DFT results

With r²SCAN, we obtain for KNaNb2O6 (space group Pm) a formation energy per atom of -2.7 eV per atom.